Simulation summary

formula; system; theory; Br-La distance at the transition state (a bond that the reaction forms) [Å]; B-F distance at the transition state (a bond that the reaction forms) [Å]; B-Br distance at the transition state (a bond that the reaction breaks) [Å]; F-La distance at the transition state (a bond that the reaction breaks, shorter of two) [Å]; F-La distance at the transition state (a bond that the reaction breaks, longer of two) [Å]; lower bound on the transition state's imaginary frequency [cm-1]
LaF3(0001) surface; ligand transfer F* + BBr3 → Br* + BFBr2, which hands Br to a top La atom (originally bonded to 9 F), 1.33 nm² surface cell; r2SCAN+rVV10; 3.11; 1.34; 2.32; 3.51; 4.01; 44